Simulation summary

[HSE06 on r²SCAN geometries] glassy InGaZnO4, In atom (neighbours O at 2.04, 2.12, 2.12, 2.14 and 2.29 Å; nearest metal Zn at 2.97 Å; 4.86 Å from the defect) at an O vacancy (charge +1; the missing O was bonded to 3 In and 1 Ga; nearest metals In at 2.1 Å, In at 2.3 Å, Ga at 2.3 Å, In at 2.5 Å and Ga at 3.4 Å) (remark: not checked against measurements; a learned potential made the glass; it may ionize in a larger cell; this method's Ga and In couplings were 30 to 70% too small in two measured radicals; the isotropic part lacks core polarization; this form is never the stable one in HSE06): isotropic hyperfine interaction with the indium-115 nucleus = 217 MHz, weakest principal hyperfine coupling to the indium-115 nucleus = 215 MHz, principal hyperfine parameter Aii of ¹¹⁵In (second largest in magnitude) = 215 MHz, ¹¹⁵In hyperfine interaction along the principal axis of strongest coupling = 220 MHz